First-principles data

r2SCAN gives Y2ScN3 (Immm) (remark: doubtful) an average electron effective mass of 0.22 m_0.
rev-vdW-DF2 predicts that demicheleite-(Cl) (bismuth sulfide chloride) (Pnma) has an average electron effective mass of 0.76 m_0.
r2SCAN predicts that ordered MgSe0.5Te0.5 (R-3m) has an average electron effective mass of 0.26 m_0.
r2SCAN+D3(BJ) predicts that silver metaborate (AgBO2) (C2/c) has an average electron effective mass of 0.70 m_0.
r2SCAN gives KMgSbCl6 (P312) an average electron effective mass of 1.40 m_0.
HSE06+D3(BJ) predicts that digallium pentatelluride (Ga2Te5) (C2/m) has an average electron effective mass of 0.33 m_0.
r2SCAN gives Sn2PbP2Se6 (P-3) an average electron effective mass of 0.33 m_0.
PBEsol gives YIn5O9 (Cm) an average electron effective mass of 0.20 m_0.